[DFT-r2SCAN] cubic InP (space group #216), O–C defect pair (O_P–C_P), charge 0, Cs symmetry, local vibrational mode: the 2nd highest of 6 (remark: the structure may be metastable in r2SCAN): mode kinetic energy fraction on the defect C = 0.95, angle between ⟨110⟩ and the displacement of the defect C atom = 0 deg
[DFT-r2SCAN] HfZrO4 (space group #7), W–C defect pair (W_Hf–C_O), polar orthorhombic phase, Hf and Zr in alternate (001) planes, charge -1, at a 3-fold site of O, C1 symmetry, local vibrational mode: the only one, mainly a stretch of W-C: mode kinetic energy fraction on the defect C = 0.93, fractional contribution to the mode kinetic energy from a W neighbour 1.80 Å away from the C of the defect = 0.03
[DFT-r2SCAN] rock-salt MgO, vacancy–B defect pair (V_Mg–B_Mg), charge -1, Cs symmetry, local vibrational mode: the 4th highest of 4 (remark: may lie within the host's longitudinal optical band): mode kinetic energy fraction on the defect B = 0.53, fraction of the mode's kinetic energy on one O atom 1.46 Å from the defect B atom = 0.13, kinetic energy distribution (KED) fraction for the more strongly contributing of 2 O atoms located 1.39 Å from the defect B = 0.07, fractional contribution to the mode's kinetic energy from the smaller contributor of 2 oxygen atoms 1.39 Å from the defect's boron = 0.07, angle between ⟨111⟩ and the displacement of the defect B atom = 6 deg
[DFT-r2SCAN] zinc-blende GaP (space group #216), Si–Si defect pair (Si_Ga–Si_Ga), charge +1, C2v symmetry, local vibrational mode: the 4th highest of 6, shared by the defect's Si and Si: fraction of the mode's kinetic energy on a P atom 2.28 Å from the defect's Si atom (3rd largest fraction among 4 such atoms) = 0.06, kinetic energy fraction of the mode localized on the 4th largest contributor of the 4 P neighbors at 2.28 Å from the defect Si = 0.05, angle between ⟨111⟩ and the displacement of the other of the two Si atoms in the defect = 20 deg
[DFT-r2SCAN] α-Ge, Sn–N defect pair (Sn_Ge–N_Ge), at the measured lattice, charge -1, Cs symmetry, local vibrational mode: the 2nd highest of 2 (remark: the structure may be metastable in r2SCAN): mode kinetic energy fraction on the defect N = 0.92, fractional contribution to the mode kinetic energy from a Sn neighbour 2.15 Å away from the N of the defect = 0.03, mode KE fraction on one Ge at 1.91 Å from defect N (higher of 2 values) = 0.02, lower of the kinetic energy distribution (KED) fractions for the 2 germanium atoms 1.91 Å from the defect's nitrogen = 0.02, angle between ⟨111⟩ and the displacement of the defect N atom = 24 deg
[DFT-r2SCAN] wurtzite ZnO (space group P63mc), Na on Zn's site next to Si on Zn's site, charge +1, C1 symmetry, local vibrational mode: the 2nd highest of 4: mode kinetic energy fraction on the defect Si = 0.44, kinetic energy distribution (KED) fraction for the more strongly contributing of 2 O atoms located 1.67 Å from the defect Si = 0.36, fractional contribution to the mode's kinetic energy from the smaller contributor of 2 oxygen atoms 1.67 Å from the defect's silicon = 0.15, angle between the c axis and the displacement of the defect Si atom = 80 deg
[DFT-r2SCAN] wurtzite GaN, Li-for-Ga substitution, charge -2, C3v symmetry, local vibrational mode: the 5th highest of 7, mostly of atoms other than the defect's Li, in a phonon gap: fraction of the mode's kinetic energy on one N atom 2.03 Å from the defect Li atom = 0.40, kinetic energy distribution (KED) fraction for the most strongly contributing of 3 N atoms located 2.02 Å from the defect Li = 0.10, KE(N)/KE(mode) for N at 2.02 Å from defect Li (2nd highest ratio of 3 such atoms) = 0.09, kinetic energy distribution (KED) fraction for the 3rd most contributing of 3 N atoms located 2.02 Å from the defect Li = 0.09, mode kinetic energy fraction on the defect Li = 0.07, fraction of the mode's kinetic energy on a nearby Ga atom (larger contribution of 2 such atoms) = 0.02
[DFT-r2SCAN] 2H-WSe2, N–N defect pair (N_Se–N_Se), 2H polytype, at the measured lattice, charge 0, Cs symmetry, local vibrational mode: the 3rd highest of 8, shared by the defect's N and N: kinetic energy distribution (KED) fraction for one of the two N atoms in the defect = 0.69, mode kinetic energy fraction on the second of the defect's two N atoms = 0.27, vibration angle from the c-axis for one of the two defect N atoms = 58 deg
[DFT-r2SCAN] cubic Y2O3, N–Ca defect pair (N_O–Ca_Y), charge +2, C1 symmetry, local vibrational mode: the only one, mainly a stretch of O-N: mode kinetic energy fraction on the defect N = 0.54, fraction of the mode's kinetic energy on one O atom 1.27 Å from the defect N atom = 0.46, angle between ⟨110⟩ and the displacement of the defect N atom = 6 deg
[DFT-r2SCAN] 4H-SiC (space group P63mc), Mg on Si's site next to Si on C's site, 4H polytype, charge +3, Cs symmetry, local vibrational mode: the highest of 4, mainly a stretch of C-Si, in a phonon gap: fractional contribution to the mode kinetic energy from a C neighbour 1.97 Å away from the Si of the defect = 0.47, mode kinetic energy fraction on the defect Si = 0.10, fractional contribution to the mode kinetic energy from a C neighbour 1.88 Å away from the Si of the defect = 0.04, fraction of the mode's kinetic energy on one Si atom 2.49 Å from the defect Si atom = 0.03, fractional contribution to the mode kinetic energy from a Mg neighbour 2.38 Å away from the Si of the defect = 0.03
[DFT-r2SCAN] zinc-blende ZnSe, H–vacancy defect pair (H_i–V_Se), charge -1, C2v symmetry, local vibrational mode: the highest of 3, an asymmetric Zn-H-Zn stretch (remark: the cell may be too small): mode kinetic energy fraction on the defect H = 0.99, angle between ⟨110⟩ and the displacement of the defect H atom = 0 deg
[DFT-r2SCAN] bixbyite In2O3 (space group #206), O–Si defect pair (O_i–Si_In), charge +1, C1 symmetry, local vibrational mode: the 2nd highest of 5 found about its light atoms, mainly a stretch of O-Si: fraction of the mode's kinetic energy on one O atom 1.70 Å from the defect Si atom = 0.67, mode kinetic energy fraction on the defect Si = 0.24, angle between ⟨111⟩ and the displacement of the defect Si atom = 18 deg
[DFT-r2SCAN] B3 AlAs, O–O defect pair (O_As–O_As), charge +2, C2v symmetry, local vibrational mode: the 5th highest of 10 found about its light atoms (remark: further local modes may be missing; may lie within the host's longitudinal optical band): fraction of the mode's kinetic energy on one Al atom 1.94 Å from the defect O (4th largest among 4 such Al atoms) = 0.06, fraction of the mode's kinetic energy on one Al atom 1.90 Å from the defect O atom = 0.05, fractional contribution of a nearby aluminum atom to the kinetic energy of the mode (2nd highest of 3 such contributions) = 0.03, fraction of the mode's kinetic energy on a nearby Al atom (3rd largest contribution among 3 such atoms) = 0.03
[DFT-r2SCAN] HfSiO4 (space group #141), La–B defect pair (La_Hf–B_Si), charge -1, Cs symmetry, local vibrational mode: the highest of 2, in a phonon gap: mode kinetic energy fraction on the defect B = 0.72, fraction of the mode's kinetic energy on one O atom 1.49 Å from the defect B atom = 0.12, fraction of the mode's kinetic energy on one O atom 1.48 Å from the defect B atom = 0.08, kinetic energy distribution (KED) fraction for the more strongly contributing of 2 O atoms located 1.46 Å from the defect B = 0.02, fractional contribution to the mode's kinetic energy from the smaller contributor of 2 oxygen atoms 1.46 Å from the defect's boron = 0.02, angle between the c axis and the displacement of the defect B atom = 80 deg
[DFT-r2SCAN] hexagonal La2O3 (space group #164), N–Al defect pair (N_O–Al_La), charge -1, at a 4-fold site of O, C1 but nearly Cs symmetry, local vibrational mode: the 4th highest of 4, mainly a stretch of O-Al (remark: may lie within the host's longitudinal optical band): mode kinetic energy fraction on the defect Al = 0.29, fraction of the mode's kinetic energy on one O atom 1.84 Å from the defect Al atom = 0.28, kinetic energy distribution (KED) fraction for the more strongly contributing of 2 O atoms located 1.82 Å from the defect Al = 0.06, fractional contribution to the mode's kinetic energy from the smaller contributor of 2 oxygen atoms 1.82 Å from the defect's aluminum = 0.05, mode kinetic energy fraction on the defect N = 0.03, angle between the c axis and the displacement of the defect Al atom = 10 deg
[DFT-r2SCAN] ferroelectric orthorhombic HfO2, H–F defect pair (H_i–F_O), charge -2, at a 3-fold site of O, C1 symmetry, local vibrational mode: the 2nd highest of 3: mode kinetic energy fraction on the defect H = 0.97